La<sub>4</sub>Pd<sub>3</sub>Rh (space group #8) by r2SCAN meta-GGA => mean Rh–neighbor distance (9 nearest neighbors) 3.080 angstrom, mean Pd–neighbor distance (9 nearest neighbors) 3.087 angstrom